DFT results

| Formula | Symmetry | Method | Formation energy [eV/atom] |
|---|---|---|---|
| Ta₃RuNi₄Te₄ | P2/m, no. 10 | r2SCAN+rVV10 | -0.36 |